First-principles data

We ran r2SCAN meta-GGA on BeTiBO4 (Pnma) and found that its G is 96 GPa and its Young's modulus is 250 GPa.
We ran r2SCAN meta-GGA on Ac<sub>2</sub>Te<sub>3</sub>S<sub>2</sub> (C2) and found that its G is 13 GPa and its Young's modulus is 35 GPa.
When NbCuGaAl (Pmmm) is calculated with r2SCAN meta-GGA, the G is 92 GPa and the Young's modulus is 229 GPa.
When Si2TeS3 (P2221) is calculated with r2SCAN+rVV10, the G is 22 GPa and the Young's modulus is 52 GPa.
We ran r2SCAN meta-GGA on Mg6TiO8 (Fm-3m) and found that its G is 109 GPa and its Young's modulus is 263 GPa.
When Cr<sub>2</sub>TcO<sub>6</sub> (P4<sub>2</sub>/mnm) is calculated with r2SCAN+U, the G is 117 GPa and the Young's modulus is 301 GPa.
When Ag5In12Sn (I422) is calculated with r2SCAN meta-GGA, the G is 16 GPa and the Young's modulus is 43 GPa.
We ran r2SCAN meta-GGA on ScNbB<sub>4</sub> (Immm) and found that its G is 248 GPa and its Young's modulus is 558 GPa.
When LiHf<sub>2</sub>ZrN<sub>4</sub> (P4/mmm) is calculated with r2SCAN meta-GGA, the G is 187 GPa and the Young's modulus is 450 GPa.
We ran r2SCAN meta-GGA on Li<sub>2</sub>CaAg<sub>4</sub> (I4/mmm) and found that its G is 18 GPa and its Young's modulus is 48 GPa.
When Na<sub>2</sub>Cd<sub>3</sub>GeTe<sub>3</sub>Se<sub>3</sub> (P1) is calculated with r2SCAN meta-GGA, the G is 12 GPa and the Young's modulus is 32 GPa.
We ran r2SCAN+U on CuPdO<sub>2</sub> (Pmna) and found that its G is 41 GPa and its Young's modulus is 115 GPa.